Calculated properties

Calculations on the reaction PH* → P* + H* (decomposition of an adsorbed fragment; the group's H moves to a surface Ge atom that is two bonds from its site) bridging the two atoms of one dimer (Ge and Ge) on otherwise bare Si(001)-2×1 with a single-atomic-layer Ge termination (slab model with a 2.36 nm² lateral cell) with transition-state theory on rev-vdW-DF2//r²SCAN+rVV10 (remark: r2SCAN+rVV10 missed its lab check on barriers) yield a base-10 logarithm of the barrier-crossing rate constant in s⁻¹ at 400 °C of 3.3, a base-10 logarithm of the barrier-crossing rate constant in s⁻¹ at 600 °C of 5.5, a base-10 logarithm of the barrier-crossing rate constant in s⁻¹ at 800 °C of 6.9 and a base-10 logarithm of the barrier-crossing rate constant in s⁻¹ at 1000 °C of 7.8.